DFT results

Within RPBE, the (101) surface of L10 AgPd in P4/mmm is found to have a RPBE ΔE_ads(*O) of 1.75 eV.